DFT (PBEsol) run on P at the Σ17 (530)[001] symmetric tilt grain boundary in bcc Mo, one solute atom per 0.87 nm² (remark: only its sign in r2SCAN was checked against measurements) finished: Rice-Wang strengthening energy per solute atom (positive = strengthening, negative = embrittling), solute in its most stable site on either fracture surface = -1.41 eV